{"formula": "Ag₂Cu₂O₆Te(010) surface", "sg": "C2/m", "case": "8.8 Å film", "xc": "DFT (r2SCAN)", "remark": "not the ground state", "ionization potential [eV]": 5.26}
{"formula": "MoTa", "sg": "I4/mmm", "case": "niobium-for-tantalum substitution (Nb_Ta) (8-fold site), 1 in 16", "xc": "DFT (r2SCAN)", "lattice constant a [Å]": 4.541, "lattice constant c [Å]": 12.95, "mean distance from the doped site to its 8 nearest neighbours [Å]": 2.814, "change in volume per atom [%]": 0.013}
{"formula": "Au₃V", "sg": "Pm3̄m", "xc": "HSEsol", "remark": "doubtful", "density of states within about 0.4 eV of the Fermi level [states/eV per atom]": 0.375}
{"formula": "Hf₂O₆PbSr", "sg": "Amm2", "case": "indium-for-lead substitution (In_Pb), 1 in 4", "xc": "Hartree-Fock", "net spin moment of the cell [μB]": 1, "largest spin moment on one atom [μB]": 0.241}
{"formula": "Hf₂MoSi₂Ta", "sg": "Pmc2₁", "xc": "HISS", "density of states within about 0.4 eV of the Fermi level [states/eV per atom]": 0.189}
{"formula": "OZr₃", "case": "slab cut parallel to the (101̄0) plane, about 8 Å thick, with N for the outermost O", "xc": "DFT (PBEsol)", "work function [eV]": 3.13}
{"formula": "CaO₆Sr₅(010) surface", "sg": "C2/m", "case": "16.1 Å film", "xc": "r2SCAN+D3(BJ)", "ionization potential [eV]": 3.13}
{"formula": "Al₉MoNbTa", "sg": "Fmm2", "case": "tin-for-aluminum substitution (Sn_Al) (next to 8 Al, 2 Mo and 2 Nb), 1 in 27", "xc": "DFT (PBEsol)", "density of states within about 0.4 eV of the Fermi level [states/eV per atom]": 0.377}
{"formula": "Al₂C₄HgInNb₈", "sg": "Imm2", "xc": "DFT (r2SCAN)", "formation energy [eV/atom]": -0.56}
{"formula": "orthorhombic BaCu₂S₂(001) surface", "case": "5.1 Å film", "xc": "hybrid DFT (HSE06)", "ionization potential [eV]": 4.52}
{"formula": "AlCdSbSe", "sg": "R3m", "case": "bismuth-for-antimony substitution (Bi_Sb), 1 in 16", "xc": "DFT (r2SCAN)", "substitution energy [eV]": 0.55}
{"formula": "AlGeTa₄", "sg": "I422", "xc": "hybrid DFT (HSE06)", "density of states within about 0.2 eV of the Fermi level [states/eV per atom]": 0.433}
{"formula": "AuCa₂Cu₃Ge₄", "sg": "P4̄m2", "case": "neutral gold on the germanium site (Au_Ge) (site 1 of 3), 30-atom cell, from the pure elements", "xc": "r2SCAN+SOC", "remark": "doubtful: it includes the strain energy of another functional's geometry", "formation energy [eV]": -0.09}
{"formula": "In4Al4P5Sb3", "sg": "Pm", "case": "neutral P-on-Sb antisite (next to 1 Al and 3 In), 64-atom cell", "xc": "hybrid DFT (HSE06)", "theoretical widest gap near the Fermi level [eV]": 0.968, "theoretical gap between filled and empty levels [eV]": 0.968}
{"formula": "MnCuGa", "case": "(11-20) film, about 8 Å thick, with Ni for the outermost Cu", "xc": "DFT (r2SCAN)", "magnetic moment [μB/atom]": 1.38}
{"formula": "O₄WZn₂", "sg": "C2/c", "case": "silver-for-zinc substitution (Ag_Zn), 1 in 8", "xc": "DFT (r2SCAN)", "lattice constant a [Å]": 8.034, "lattice constant b [Å]": 10.56, "lattice constant c [Å]": 4.787, "change in volume per atom [%]": -1.110}
{"formula": "ordered In₀.₂₅Ga₀.₂₅Al₀.₅N", "sg": "I4̄2m", "case": "neutral indium on the aluminum site (In_Al), 40-atom cell", "xc": "HISS", "theoretical widest gap near the Fermi level [eV]": 3.876, "theoretical gap between filled and empty levels [eV]": 3.876}
{"formula": "V3Ni4Si4", "sg": "Immm", "case": "Ge substituting for Si (8-fold site), 1 in 12", "xc": "DFT (PBEsol)", "lattice constant a [Å]": 3.606, "lattice constant b [Å]": 6.266, "lattice constant c [Å]": 11.77, "mean distance from the doped site to its 2 nearest neighbours [Å]": 2.234, "change in volume per atom [%]": 0.567}
{"formula": "CCoCr₂", "sg": "Pnma", "xc": "DFT (PBEsol)", "volume [Å³/atom]": 9.2}
{"formula": "rhombohedral boron nitride", "case": "neutral helium interstitial (Heᵢ), 50-atom cell, B-rich", "xc": "OFR2", "remark": "doubtful: it includes the strain energy of another functional's geometry", "formation energy [eV]": 1.06}
{"formula": "Co₃Ge₄La₄N₄Pd", "sg": "I4̄2m", "xc": "DFT (PBEsol)", "density of states within about 0.4 eV of the Fermi level [states/eV per atom]": 0.446, "energy of mixing from LaPdGeN and LaCoGeN in the P4/nmm structure [meV/atom]": 0.675}
{"formula": "Se₄Ti₃", "sg": "P6₃/m", "case": "silver-for-titanium substitution (Ag_Ti), 1 in 12", "xc": "GFN1-xTB (tight binding)", "density of states within about 0.4 eV of the Fermi level [states/eV per atom]": 2.647}
{"formula": "AsMgPSn(010) surface", "sg": "Cc", "case": "4.2 Å film", "xc": "optPBE-vdW", "ionization potential [eV]": 5.69}
{"formula": "O₃PtSr(112̄0) surface", "sg": "R3̄", "case": "5.5 Å film", "xc": "hybrid DFT (HSE06)", "remark": "doubtful: it includes the strain energy of another functional's geometry", "surface energy [J/m2]": 1.25}